We ran HSE06 on a freestanding sheet of bulk Janus 3R-MoSSe (2L) (remark: doubtful) and found that its electron affinity χ is 4.75 eV.
When a freestanding sheet of GaTe (space group R3m) (3L) is calculated with r²SCAN+D3(BJ) (remark: doubtful), the electron affinity χ is 3.94 eV.
When the (11-20) surface of ScTlS2 (space group P63/mmc) (9.3 Å film) is calculated with LDA, the electron affinity χ is 3.26 eV.
When a SrSO₃(010) slab (space group P2₁/m) (13.1 Å slab) is calculated with r²SCAN, the electron affinity χ is 1.53 eV.